When the 193Ir Mössbauer spectrum of IrZn<sub>2</sub> (space group Pnma, no. 62) is calculated with DFT (r2SCAN), the nuclear quadrupole splitting of Ir is -0.99 mm/s, the V<sub>zz</sub>(Ir) is -5.75 ×10²¹ V/m² and the EFG asymmetry parameter η at the Ir site is 0.86.
We ran DFT (r2SCAN) on the 197Au Mössbauer spectrum of Ag<sub>2</sub>AuAsS<sub>4</sub> (space group I-4, no. 82) and found that its nuclear quadrupole splitting of Au is -0.56 mm/s, its V<sub>zz</sub>(Au) is -5.29 ×10²¹ V/m² and its EFG asymmetry parameter η at the Au site is 0.00.